Calculated properties

compound & space group & method & remark & energy of mixing from Fe3Pt and Cu3Pt in the Pm-3m structure [meV/atom] \\
\hline
FeCu2Pt & P4/mmm & DFT-PBEsol & doubtful: the cell and its end members may not have kept one structure & 85.12 \\